First-principles data

Formula  Symmetry  System  Theory  Remark  Result
CuCdAuSiTe4  I-4  temperature: 300  Boltzmann equation in PBEsol  without scattering by electrons  isotropic average of κph at T = 300 K from the Peierls-Boltzmann equation at the PBEsol level 0.99 W/mK; PBEsol Boltzmann-transport lattice thermal conductivity κl along the lowest-κ direction at 300 K 0.82 W/mK; PBEsol-BTE phonon thermal conductivity anisotropy factor (maximum/minimum) at T = 300 K 1.31
Mg14CdZnO16  P4/mmm  temperature: 300, grain: 20  Boltzmann equation in PBEsol  -  isotropic average of κph at T = 300 K from the Peierls-Boltzmann equation at the PBEsol level 14.52 W/mK; PBEsol Boltzmann-transport lattice thermal conductivity κl along the lowest-κ direction at 300 K 14.46 W/mK; PBEsol-BTE phonon thermal conductivity anisotropy factor (maximum/minimum) at T = 300 K 1.01; phonon ⟨Γ/ω⟩ at 300 K (PBEsol, BTE) 1.39 %; orientation-averaged lattice thermal conductivity κ_lat including grain-boundary scattering (d = 20 nm, T = 300 K, PBEsol-BTE) 4.99 W/mK